DFT results

Q: What does DFT-PBEsol give for Sc<sub>4</sub>STe<sub>5</sub> (space group C2/m)?
A: The θ<sub>D</sub> from elastic constants is 240.3 K.

Task: estimate the SevenNet-l3i5 (machine-learned potential) result for Cs<sub>2</sub>Ga<sub>2</sub>P<sub>2</sub>O (space group C2/m).
Answer: θ<sub>D</sub> from elastic constants 174.8 K

Q: What does DFT-r2SCAN give for ZnCdGe2P2As2 (space group C2)?
A: The θ<sub>D</sub> from elastic constants is 339.3 K.

Task: estimate the DFT-PBEsol result for YTlGeBr<sub>6</sub> (space group P312).
Answer: θ<sub>D</sub> from elastic constants 115.0 K

Task: estimate the DFT-r2SCAN result for Cs<sub>2</sub>CdPbO<sub>4</sub> (space group P2/m).
Answer: θ<sub>D</sub> from elastic constants 274.9 K

Q: What does PET-OMAD-S (machine-learned potential) give for Ba<sub>2</sub>Sr<sub>2</sub>Se<sub>3</sub>Te (space group I4/mmm)?
A: The θ<sub>D</sub> from elastic constants is 214.5 K.

Task: estimate the PET-OMat-S (machine-learned potential) result for Cu<sub>2</sub>Co<sub>2</sub>TiSnSe<sub>8</sub> (space group C2/m).
Answer: θ<sub>D</sub> from elastic constants 273.6 K

Task: estimate the DFT-PBEsol result for PbCdZn2Se4 (space group I-4).
Answer: θ<sub>D</sub> from elastic constants 130.6 K

Task: estimate the DFT-PBEsol result for Mg3ZrAu2 (space group Pmc21).
Answer: θ<sub>D</sub> from elastic constants 230.0 K

Task: estimate the DFT-PBEsol result for Ni<sub>2</sub>AuGa (space group Pmma).
Answer: θ<sub>D</sub> from elastic constants 281.5 K

Q: What does PET-OMat-S (machine-learned potential) give for Ta<sub>11</sub>NbSe<sub>48</sub>I<sub>4</sub> (space group P2)?
A: The θ<sub>D</sub> from elastic constants is 107.4 K.

Q: What does DFT-PBEsol give for HfTi<sub>4</sub>C<sub>2</sub>N<sub>3</sub> (space group C2/m)?
A: The θ<sub>D</sub> from elastic constants is 800.9 K.

Q: What does DFT-PBEsol give for Mg2PdAu6 (space group C2/m)?
A: The θ<sub>D</sub> from elastic constants is 209.7 K.

Task: estimate the DFT-PBEsol result for Ba<sub>2</sub>Zn<sub>2</sub>Al (space group C2/m).
Answer: θ<sub>D</sub> from elastic constants 172.3 K

Task: estimate the DFT-r2SCAN result for Tl<sub>2</sub>CdSe<sub>2</sub> (space group Pbam).
Answer: θ<sub>D</sub> from elastic constants 90.56 K

Q: What does DFT-PBEsol give for MoCoGe (space group Pnma)?
A: The θ<sub>D</sub> from elastic constants is 430.9 K.